DFT results

crystal, symmetry, case, theory, result
Sn2GeAs2, R-3m, -, "r²SCAN, from the Fermi surface", r2SCAN mean plasma frequency ωp 5.28 eV
ordered ZnSe₀.₇₅S₀.₂₅, P4̄3m, (100) surface, r2SCAN meta-GGA, specific surface energy 0.63 J/m2